Computed values

When a struck O lattice atom in hafnium oxide (monoclinic baddeleyite lattice (a < b < c, β = 99°), recoil atom with 3-fold Hf coordination, simulation box of 192 atoms at 0 K, initial velocity roughly 3° from [010] and 40° from the vector to a bonded neighbor, along a line passing 1.2 Å from the O atom 2.5 Å in front) is calculated with r2SCAN molecular dynamics (remark: this method missed its lab check in oxides), the minimum recoil energy to leave any persistent lattice defect is 21.6 eV and the minimum recoil energy to create a vacancy–interstitial pair of either the recoiling atom or another atom is 21.6 eV.